Calculated properties

At the r2SCAN meta-GGA level, tetragonal MnRh4Al3 in I4/mmm, #139 shows a nearest neighbours (Rh–Al) of 2.57 Å and a nearest neighbours (Mn–Rh) of 2.61 Å.
At the r²SCAN+U level, cubic YCu3Ti4O12 in Im-3, #204 shows a nearest neighbours (Ti–O) of 1.96 Å, a nearest neighbours (Cu–O) of 2.01 Å and a nearest neighbours (Y–O) of 2.56 Å.
According to r2SCAN meta-GGA, tetragonal BaCaLa2Co in P4/mmm, #123 has a nearest neighbours (La–Co) of 2.76 Å, a nearest neighbours (Ca–Co) of 3.01 Å and a nearest neighbours (Ba–Ca) of 3.90 Å.
At the r2SCAN meta-GGA level, GdPd2O4 in I41/a shows a nearest neighbours (Pd–O) of 2.00 Å and a nearest neighbours (Gd–O) of 2.36 Å.
According to r²SCAN+rVV10, orthorhombic BaPdThTe3 in Cmcm, #63 has a nearest neighbours (Pd–Te) of 2.74 Å, a nearest neighbours (Th–Te) of 3.07 Å and a nearest neighbours (Ba–Te) of 3.42 Å.
According to r2SCAN meta-GGA, NiInCr4Se8 in F-43m has a nearest neighbours (Ni–Se) of 2.40 Å, a nearest neighbours (Cr–Se) of 2.53 Å and a nearest neighbours (In–Se) of 2.56 Å.
According to r2SCAN meta-GGA, orthorhombic BaCe2ZnN4 in Cmcm, #63 has a nearest neighbours (Zn–N) of 2.00 Å, a nearest neighbours (Ce–N) of 2.32 Å and a nearest neighbours (Ba–N) of 2.82 Å.
At the r²SCAN+rVV10 level, triclinic C12H11HgI2N9O in P-1, #2 shows a nearest neighbours (O–H) of 0.97 Å, a nearest neighbours (C–H) of 1.08 Å, a nearest neighbours (C–N) of 1.32 Å, a nearest neighbours (N–N) of 1.36 Å, a nearest neighbours (Hg–N) of 2.63 Å and a nearest neighbours (Hg–I) of 2.66 Å.
At the r2SCAN meta-GGA level, Y2Zn2Ge3 in Cmcm shows a nearest neighbours (Zn–Ge) of 2.54 Å, a nearest neighbours (Y–Zn) of 2.97 Å and a nearest neighbours (Y–Ge) of 2.99 Å.
At the r2SCAN meta-GGA level, cubic Li4LaCu3F12 in Im-3, #204 shows a nearest neighbours (Cu–F) of 1.97 Å, a nearest neighbours (Li–F) of 1.98 Å and a nearest neighbours (La–F) of 2.57 Å.
According to r2SCAN meta-GGA, orthorhombic V2Ni5Ir in Pbam, #55 has a nearest neighbours (V–Ni) of 2.48 Å, a nearest neighbours (Ni–Ni) of 2.50 Å and a nearest neighbours (V–Ir) of 2.53 Å.
At the r²SCAN+rVV10 level, C15H17Cl2NO in Cc shows a nearest neighbours (C–H) of 1.08 Å, a nearest neighbours (C–C) of 1.39 Å, a nearest neighbours (C–O) of 1.42 Å, a nearest neighbours (C–N) of 1.44 Å and a nearest neighbours (C–Cl) of 1.76 Å.
At the r²SCAN+rVV10 level, tetragonal RhPdBi4 in P4/mmm, #123 shows a nearest neighbours (Rh–Bi) of 2.88 Å and a nearest neighbours (Pd–Bi) of 2.93 Å.
At the r2SCAN meta-GGA level, rhombohedral PrHf3F15 in R3m, #160 shows a nearest neighbours (Hf–F) of 1.96 Å and a nearest neighbours (Pr–F) of 2.36 Å.
At the r2SCAN meta-GGA level, monoclinic Ti6Mo2Zn in C2/m, #12 shows a nearest neighbours (Mo–Mo) of 2.63 Å, a nearest neighbours (Ti–Mo) of 2.66 Å and a nearest neighbours (Ti–Zn) of 2.74 Å.
According to r2SCAN meta-GGA, monoclinic Pd3AuZn6 in P21/m, #11 has a nearest neighbours (Pd–Zn) of 2.60 Å, a nearest neighbours (Au–Zn) of 2.64 Å and a nearest neighbours (Zn–Zn) of 2.66 Å.